Q: What does r²SCAN give for the (101̄0) surface plane of barium hexafluorogermanate (BaGeF₆) [R3̄m] (top layer F (out of 3 F), then 2 F (out of 3 F) and BaGe)?
A: The surface formation energy is 0.37 J m-2.

Task: estimate the HSE06 result for Ba on Hf's site next to Ca on Hf's site in monoclinic HfO2 [P21/c] (remark: the host may rearrange around Ba_Hf–Ca_Hf(-2)).
Answer: μ_spin(q = -2) 0 μB

Task: estimate the r²SCAN result for ScHf₂NiIr₂Al₃(0 1 1) [Amm2] (top layer half a layer of Al, then HfNiAl, Al and Ir).
Answer: work function 4.27 eV

Task: estimate the r²SCAN result for the (20-1) surface of Li2SeO4·H2O [P21] (ending in 2 H (out of O2H2) over O (out of O2H2), O, LiO, LiSe, H2O (out of O2H2), 2 O, 2 O (out of O2H2) and LiSe).
Answer: position of filled surface states above the valence band edge 0.40 eV and azimuthally averaged tensile surface stress -0.2 N/m

Task: estimate the r2SCAN+U result for Ba₂YWO₆(0 1 0) [C2/m] (top layer O, then 2 Ba, from the bulk band edges).
Answer: ionization energy 1.90 eV

Q: What does r2SCAN with HSE06 band edges give for V(Ag) in AgIn(SO₄)₂ [C2/m] (remark: further charges may be stable)?
A: The number of unpaired electrons (q = 0) is 1 and the number of unpaired electrons (q = -1) is 0.00.

Task: estimate the r²SCAN result for Be₂Ge₂As₃P(1 0 0) [C2] (top layer half a layer of As, then BeGe).
Answer: out-of-plane displacement of outer arsenic atoms (positive away from the slab centre) 0.06 angstrom

Task: estimate the r²SCAN result for the (111) surface of NiRh2S4 [Fd-3m] (ending in half a plane of Rh over Ni).
Answer: out-of-plane displacement of outer rhodium atoms (positive away from the slab centre) -0.13 angstrom

Q: What does r²SCAN give for SrMg₄Ga(0 1 0) [Cmcm] (top layer half a layer of Mg, then Mg)?
A: The work function is 3.53 eV.

Q: What does r2SCAN with HSE06 band edges give for Tiᵢ in β-gallium oxide [C2/m] (remark: further charges may be stable)?
A: The charge-state transition level (0/+1) under the CBM is 0.03 eV.

Task: estimate the r2SCAN+rVV10 result for the (0 1 0) surface plane of tetraindium tritelluride (In₄Te₃) [Pnnm] (top layer Te, then In, In and Te, from the bulk band edges).
Answer: ionization energy 4.49 eV

Q: What does r²SCAN give for the (0001) surface of CaZnGe [P-6m2] (ending in half a plane of Ca over ZnGe)?
A: The work function is 1.62 eV.

Task: estimate the r2SCAN+rVV10 result for C2H4K2N2O5 [P21/c].
Answer: monolayer thickness between outermost atomic centers 7.89 angstrom, repeat distance per layer in the bulk 7.27 angstrom and minimum interlayer atom–atom distance 1.70 angstrom

Task: estimate the r2SCAN+rVV10 with HSE06 band edges result for O(S) in antimony trisulfide (Sb₂S₃) [C2/m] (site 4i at 0.29 0 0.37, in the growth that favours it most) (remark: further charges may be stable).
Answer: formation energy in the +2 charge state with the Fermi level at the valence band maximum 1.29 eV, formation energy in the 0 charge state with the Fermi level at the valence band maximum 0.68 eV and formation energy in the -2 charge state with the Fermi level at the valence band maximum 3.32 eV

Task: estimate the r²SCAN result for monoclinic aluminum niobate(0 0 1) (top layer 2 O, then Al, from the bulk band edges).
Answer: ionization energy 7.58 eV

Q: What does HSE06 give for C(N) in 2H-aluminum nitride?
A: The charge-state transition level (+1/+3) referenced to the VBM is 0.17 eV, the charge-state transition level (+1/+3) under the CBM is 5.43 eV, the charge-state transition level (0/+1) referenced to the VBM is 0.69 eV, the charge-state transition level (0/+1) under the CBM is 4.91 eV, the charge-state transition level (-1/0) referenced to the VBM is 1.69 eV and the charge-state transition level (-1/0) under the CBM is 3.91 eV.